Computed values

Compound & Case & Theory & Remark & ¹⁷O quadrupole coupling C_Q (eQV_zz/h) [MHz] \\
\hline
low-density amorphous structure of InGaZnO$_{4}$ at 5.53 grams per cubic centimetre & O atom (bonded to 2 In and 1 Ga at 1.89 to 2.11 Å), melt-quench model no. 2, without defects & LAK on r2SCAN geometries & such values missed their lab check; a learned potential made the glass & 4.39 \\